First-principles data

* wurtzite GaN (P63mc), Ca on Ga's site next to interstitial Li, charge +1, spin 1/2, about Cs symmetry, nucleus: N with 3 Ga at 1.96 to 2.00 Å and 1 Ca at 2.17 Å, with the most spin: HSE a$_{iso}$(¹⁴N) 33.3 MHz, ¹⁴N dipolar HFCC A$_{dip}$ (A∥ = A$_{iso}$ + 2A_dip) 36.4 MHz, ¹⁴N nuclear quadrupole coupling constant 3.79 MHz, η$_Q$ 0.04, spin density integrated over the atom's Voronoi cell 0.764 electrons, s-orbital spin population in the atom's PAW sphere 0.021 electrons
* dissociation of adsorbed HCOOH into adsorbed COOH and H on Cl-precovered Ru(0001) (5.9 Cl atoms per nm²), surface cell area 1.02 nm²: harmonic transition-state theory on optB88-vdW//rev-vdW-DF2 (remark: the same calculation in rev-vdW-DF2 missed its lab check on clean surfaces' barriers; any barrier to entering the layer is left out) decadic logarithm of the reactive sticking coefficient at 300 °C in the absence of blocking by the layer -3.2
* an N vacancy near the interface of amorphous Al2O3 on amorphous Si3N4, 0.3 Å into the amorphous Si3N4 from interface 1, total charge +1, reaction: among the atoms of the N vacancy + H2, a step that breaks Si-Si, Al-O, Al-O and H-H and forms Si-H, Si-H, Al-O and Al-H: r²SCAN (remark: one path at one site in one model; not checked against measurements) E$_{FS}$ − E$_{IS}$ -0.44 eV
* w-AlN(0001) capacitor (Pt(111) electrodes, shorted, V = 0), 8 cation planes thick, fcc Pt strained to fit the film, abrupt single-domain model, with 1/3 N added for each outermost cation at its top interface, polarized toward the top interface: r2SCAN+rVV10 (remark: not checked against measurements; an electrode reconstructed; an electrode reconstructed in the reference capacitor; includes any change in the interface's reconstruction) energy of the N-enriched interface relative to the stoichiometric one (N$_2$ reservoir at 0 K, no corrections) 0.98 eV per N added
* one sulfur atom introduced into the amorphous W$_2$N structure, in one cell, at the highest saddle of the easiest endless path, with nearby atoms W 2.28, W 2.28, W 2.32, W 2.36, N 2.40, N 2.58, W 2.86 Å away, without zero-point energy: PBEsol on rescaled r2SCAN geometries (remark: not checked against measurements; a most stable site has a host atom moved to another place, and a lower one may have been missed; an unconverged hop may be higher; for H in metallic glasses such barriers are mostly above the measured ones; a learned potential made the glass) diffusion activation energy E$_D$ 3.19 eV
* AlIr (Pm$\bar{3}$m), vacancy-mediated Ni diffusion, substitutional on the Ir site, paired with V_Ir: optB86b-vdW on r2SCAN geometries (remark: the same calculation in r2SCAN missed its lab check; may not be converged with the cell's size; an upper bound) extrinsic diffusion activation energy (fixed vacancy concentration) 4.29 eV
* polar orthorhombic hafnium oxide (Pca2$_1$), Ta-Al pair (Ta$_{Hf}$–Al$_{Hf}$), charge -1, spin 1/2, about C1 symmetry, nucleus: Hf with 7 O at 2.08 to 2.26 Å, 3.36 Å from the atom with the most spin: HSE (remark: hardly checked against measurements for such a metal; the electron may be partly the host's own; the isotropic part lacks core polarization) ¹⁷⁷Hf principal hyperfine coupling constant (smallest in magnitude) 13.1 MHz, principal component of A(¹⁷⁷Hf) with the second-largest magnitude 14.1 MHz, ¹⁷⁷Hf principal hyperfine coupling constant (largest in magnitude) 14.7 MHz
* [Fe(C$_3$H$_2$O$_4$)$_2$(H$_2$O)$_2$]²⁻ dianion in the aqueous phase, octahedral, quintet, ligand bound by 4 carboxyl O; ligand, in any protonation state: malonate: ωB97M-V/SMD//B3LYP-D4 with no outer waters IAO partial charge of Fe 1.40 e, mean intrinsic atomic orbital charge per malonate ligand -1.77 e, average intrinsic atomic orbital (IAO) charge per coordinated water molecule 0.07 e, maximum hydrogen IAO charge 0.426 e, integrated spin density on Fe 3.77